Simulation summary

Within PBEsol, VAu7Cu8 (space group Fmmm) (close pair) (remark: doubtful) is found to have an energy change ΔE on forming the pair from isolated defects of -0.139 eV.

Within SevenNet-0 (machine-learned potential), Ag2IrBr6 (space group R-3) (remark: doubtful: it includes the strain energy of another functional's geometry) is found to have a formation enthalpy of -0.41 eV per atom.

CsLiI2 (space group Immm) was studied in PET-OMat-S (machine-learned potential), where its lowest zone-center optical phonon frequency (negative if imaginary) equals 17.37 cm-1.

A neutral Ta antisite on the Hf site (TaHf) (next to 6 S) in Hf2TaS4Se2 (space group P3m1) (36-atom host supercell) was studied in rVV10, where its density of states N(E) averaged over approximately EF ± 0.4 eV equals 0.359 states/eV per atom.